Simulation summary

## LaZrBi3 (Pbcm)
r2SCAN+rVV10 results
Zr quadrupolar coupling constant C_Q (absolute value): 32.8 MHz
max. NQR freq. (Zr): 9.83 MHz

## Mn3Fe2Ge3O12 (Ia-3d)
r2SCAN+U results
O quadrupolar coupling constant C_Q (absolute value): 5.18 MHz
max. NQR freq. (O): 1.54 MHz

## Cs2ZnCrS4 (#70)
r2SCAN+rVV10 results
Zn quadrupolar coupling constant C_Q (absolute value): 7.50 MHz
max. NQR freq. (Zn): 2.23 MHz
chromium electric field gradient (V_zz): 0.26 ×10²¹ V/m²
Cr-site field-gradient asymmetry parameter: 0.02
Cr quadrupolar coupling constant C_Q (absolute value): 0.929 MHz
max. NQR freq. (Cr): 0.464 MHz

## SrPd2AsP (#139)
r2SCAN results
As quadrupolar coupling constant C_Q (absolute value): 68.5 MHz
max. NQR freq. (As): 34.3 MHz
phosphorus electric field gradient (V_zz): -5.29 ×10²¹ V/m²
P-site field-gradient asymmetry parameter: 0.00

## double perovskite Sr2TmRuO6
r2SCAN results
Ru quadrupolar coupling constant C_Q (absolute value): 4.50 MHz
max. NQR freq. (Ru): 1.19 MHz

## Y2SeBr2 (R-3m)
r2SCAN+rVV10 results
Br quadrupolar coupling constant C_Q (absolute value): 5.40 MHz
max. NQR freq. (Br): 2.70 MHz

## Sc2ZrAl6 (#191)
r2SCAN results
Zr quadrupolar coupling constant C_Q (absolute value): 39.2 MHz
max. NQR freq. (Zr): 11.8 MHz
aluminum electric field gradient (V_zz): 1.90 ×10²¹ V/m²
Al-site field-gradient asymmetry parameter: 0.01
Al quadrupolar coupling constant C_Q (absolute value): 6.72 MHz
max. NQR freq. (Al): 2.02 MHz

## MnCo4Zn (#12)
r2SCAN results
Zn quadrupolar coupling constant C_Q (absolute value): 6.41 MHz
max. NQR freq. (Zn): 1.92 MHz